{"compound": "cubic diamond (C)", "system": "barium substitutional, zero net charge", "method": "PBEsol (partly with r2SCAN force constants) + T-matrix", "remark": "not checked against measurements; from a small supercell, whose images affect the defect strongly", "resonance frequency for phonon scattering [THz]": 5.2}
{"compound": "4H-CSi", "space_group": "P63mc, hexagonal", "system": "arsenic atom occupying a carbon lattice site, 4H polytype, +1 charge state at the carbon h site", "method": "r2SCAN + T-matrix", "remark": "not checked against measurements; the defect's scattering is probably a little low; a weak resonance can come from the cell's size", "resonance frequency for phonon scattering [THz]": 5.4}
{"compound": "wurtzite AlN", "space_group": "P63mc", "system": "interstitial B, charge +1", "method": "r2SCAN + T-matrix", "remark": "not checked against measurements; the defect's scattering is probably a little low; a weak resonance can come from the cell's size", "resonance frequency for phonon scattering [THz]": 5.3}
{"compound": "zinc-blende AsGa", "space_group": "F-43m, cubic", "system": "hafnium atom occupying a gallium lattice site, q = +1", "method": "HSE06 (partly with r2SCAN force constants) + T-matrix", "remark": "not checked against measurements; the defect's scattering is probably a little low; a weak resonance can come from the cell's size; from a small supercell, whose images affect the defect strongly", "resonance frequency for phonon scattering [THz]": 1.7}